{"formula": "monoclinic CsIr2O4", "sg": "P21/m, no. 11", "xc": "r²SCAN", "remark": "the magnetic order is undecided", "magnetic moment [μB/atom]": 0.00}
{"formula": "Bi7Cu8Ga(P2Se6)8", "sg": "C2", "xc": "HSE06+D3", "magnetic moment [μB/atom]": 0.00}
{"formula": "triclinic KNaAl2Si2Te2Se6", "sg": "P1, no. 1", "xc": "r2SCAN+rVV10", "magnetic moment [μB/atom]": 0.00}
{"formula": "K3NaSn2O6", "sg": "C2/m", "xc": "HSE06", "magnetic moment [μB/atom]": 0.00}
{"formula": "BeAl2C2", "sg": "I-4", "xc": "r²SCAN", "magnetic moment [μB/atom]": 0.00}
{"formula": "hexagonal ErPt2Al3", "sg": "P6/mmm, no. 191", "xc": "r²SCAN", "remark": "4f moments left out", "magnetic moment [μB/atom]": 0.00}
{"formula": "trigonal CsScS2", "sg": "P3121, no. 152", "xc": "r²SCAN", "magnetic moment [μB/atom]": 0.00}
{"formula": "monoclinic Bi3O4I", "sg": "P2/c, no. 13", "xc": "r2SCAN+rVV10", "magnetic moment [μB/atom]": 0.00}
{"formula": "monoclinic Ba2AsF", "sg": "P21/c, no. 14", "xc": "HSE06+D3", "magnetic moment [μB/atom]": 0.00}
{"formula": "tetragonal PdBi", "sg": "P4/nmm, no. 129", "xc": "optB86b-vdW", "magnetic moment [μB/atom]": 0.00}
{"formula": "orthorhombic ThP2O7", "sg": "Pca21, no. 29", "xc": "r²SCAN", "magnetic moment [μB/atom]": 0.00}
{"formula": "InAlS3", "sg": "Cc", "xc": "HSE06", "magnetic moment [μB/atom]": 0.00}
{"formula": "Na3LiSn2O6", "sg": "C2/m", "xc": "r²SCAN", "magnetic moment [μB/atom]": 0.00}
{"formula": "tetragonal CsTa8Si2Te8", "sg": "P4/m, no. 83", "xc": "r²SCAN", "magnetic moment [μB/atom]": 0.00}
{"formula": "monoclinic TlGaTe2", "sg": "C2/c, no. 15", "xc": "HSE06", "magnetic moment [μB/atom]": 0.00}
{"formula": "monoclinic WNiB", "sg": "C2/m, no. 12", "xc": "r²SCAN", "magnetic moment [μB/atom]": 0.00}